Calculated properties

crystal & symmetry & case & functional & remark & magnetic moment [μB per atom] & experiment \\
\hline
Mn2ZrTiO6 & R3 & +2.4% biaxial strain in the (0001) plane & RPBE & not the ground state & 1.00 & - \\
Fe2Sb & P4/nmm & - & PBE & not the ground state & 0.00 & - \\
manganese disulfide (MnS2) & Fd-3m & - & PBEsol & - & 0.94 & - \\
Mn3Fe3Ga2 & Amm2 & -1.5% biaxial strain in the (010) plane & PBEsol & doubtful & 1.40 & - \\
Co2Ag & I4/mmm & -3.6% biaxial strain in the (001) plane, other dimensions held & PBEsol & - & 1.01 & - \\
manganese aluminate spinel & - & - & LDA & not the ground state & 0.71 & - \\
Cr2SbTe & P-6m2 & +2.4% biaxial strain in the (0001) plane & LDA & - & 1.64 & - \\
Sb2TiAlO6 & Pmm2 & - & rev-vdW-DF2 & - & 0.07 & - \\
Ta2NbMoCo8 & P3m1 & -0.8% uniaxial strain along [0001] & PBE & - & 0.46 & - \\
VWSSe3 & P3m1 & +3% biaxial strain in the (0001) plane & r2SCAN & - & 0.17 & - \\
Pd3PtNi8 & C2/m & - & PBE & - & 0.54 & - \\
rhombohedral BiFeO3 & R3c & - & LDA & - & 0.00 & BiFeO3 (perovskite): saturation moment per atom = 0.01 μB (in a saturating field, 5 K, weak ferromagnetism of canted antiferromagnet, epitaxial film, SQUID magnetometry) \\
Sr2V3Ir & P63/mmc & - & PBE & - & 0.00 & - \\
MnZnSe2 & P3m1 & -1.6% biaxial strain in the (11-20) plane & PBEsol & - & 1.25 & - \\
Co2RhNiP2 & P-62m & +2% uniaxial strain along [0001] & r2SCAN & - & 0.27 & - \\
ReO3-type iron(III) fluoride & Pm-3m & -0.8% biaxial strain in the (001) plane & LDA & - & 1.15 & - \\